First-principles data

Ca2SrO3 (space group P-3m1) was studied in DFT-LDA, where its effective mass of electrons equals 0.52 m0.
Nb4PdAg (space group Cmmm) (on the lattice of Zr4PdAg) was studied in WC, where its mean density of states in a window of roughly ±0.2 eV centred on EF equals 1.878 states/eV per atom.